DFT results

## orthorhombic BNH3F3 in No. 61
r2SCAN+rVV10 results
distance to the next valence band: 0.00 eV

## monoclinic calcium aluminum molybdenum oxide Ca2AlMoO5 in No. 9
HSE06 results
calculated least direct gap: 2.79 eV

## Y3Rh2B2N3 in I4/mmm
r2SCAN results
absorption of a small sphere in water (400 to 700 nm): 18 μm²/μm³
absorption of a small sphere in water (700 to 1350 nm): 7.1 μm²/μm³

## orthorhombic CsFeBP3O11 in No. 62
r2SCAN+U results
net magnetic moment: 0.0 μB per atom

## rhombohedral Sc-Pd-Zn compound Sc4Pd2Zn in No. 166
r2SCAN results
formation energy: -0.6 eV per atom

## monoclinic Zn(NO3)2·2H2O in No. 14
HSE06 results
calculated least direct gap: 5.45 eV
calculated band gap with spin-orbit coupling: 5.41 eV

## YbRu2O6 in P-31m
HSE06 results
calculated least direct gap: 1.02 eV

## orthorhombic calcium zirconium oxide Ca2ZrO4 in No. 55
r2SCAN results
field gradient Vzz (Ca): -2.70 ×10²¹ V/m²
field gradient's asymmetry (Ca): 0.74
quadrupole coupling size (Ca): 2.66 MHz
highest NQR line (Ca): 0.537 MHz
field gradient Vzz (Zr): 10.8 ×10²¹ V/m²
field gradient's asymmetry (Zr): 0.78

## tetragonal barium strontium zinc nitride BaSrZnN2 in No. 107
r2SCAN+SOC results
valence spin splitting: 0.00 meV
conduction spin splitting: 0.00 meV

## orthorhombic Ca-Y-Pt-Au compound CaYPtAu in No. 38
r2SCAN results
volume: 23 Å³ per atom

## orthorhombic Pd-Cu-Au-Ga compound PdCuAuGa in No. 47
r2SCAN results
mean interband ε2 from 800 to 2500 nm: 23

## BaAu2SnSi in P4/nmm
r2SCAN results
states at Fermi level with spin-orbit coupling: 0.40 per eV per atom

## orthorhombic Sc-Pt-Ga compound ScPt2Ga in No. 63
r2SCAN results
calculated band gap with spin-orbit coupling: 0.00 eV

## orthorhombic sodium cadmium aluminum fluoride NaCdAlF6 in No. 62
r2SCAN results
gap slope with pressure: 62.3 meV/GPa
calculated gap slope with log volume: -3.85 eV
calculated least direct gap slope with log volume: -3.56 eV
hydrostatic bulk modulus: 61.7 GPa

## hexagonal Sc-Ni-Zn compound Sc3Ni2Zn3 in No. 189
r2SCAN results
volume: 16 Å³ per atom

## orthorhombic copper iron selenide Cu2FeSe4 in No. 74
r2SCAN results
nearest neighbours (Cu–Se): 2.36 Å
nearest neighbours (Fe–Se): 2.43 Å

## C22H10Cl6 in P-1
r2SCAN+rVV10 results
formation energy: 0.0 eV per atom

## rhombohedral ordered Cs0.5Na0.5SnI3 in No. 146
r2SCAN+rVV10 results
mean Bader charge (Cs): 0.84 e
mean Bader charge (Na): 0.88 e
mean Bader charge (Sn): 0.98 e
mean Bader charge (I): -0.61 e

## orthorhombic cesium lithium titanium selenide CsLiTiSe3 in No. 63
HSE06 results
calculated least direct gap: 1.74 eV
calculated band gap with spin-orbit coupling: 1.65 eV

## triclinic sodium nickel oxide Na2Ni5O10 in No. 2
r2SCAN+U results
electron mass (at 12° from the normal to the bc plane): 5.1 m_e
electron mass (at 11° from [011]): 6.6 m_e
electron mass (at 7° from [01−1]): 12 m_e

## tetragonal Ca-La-Zn compound CaLa3Zn4 in No. 123
r2SCAN results
elastic constant (C11): 87.9 GPa
elastic constant (C12): 16.9 GPa
elastic constant (C13): 33.8 GPa
elastic constant (C33): 70.8 GPa
elastic constant (C44): 33.2 GPa
elastic constant (C66): 20.3 GPa

## rhombohedral Na3Ag3W2O6F6 in No. 148
r2SCAN results
distance to the next valence band: 0.04 eV

## Hf4CuN2 in Cmcm
r2SCAN results
permittivity at 633 nm (ε1): 3.5
permittivity at 633 nm (ε2): 16

## monoclinic Sr3(PO4)2 (strontium phosphate) in No. 14
r2SCAN results
distance to the next valence band: 0.00 eV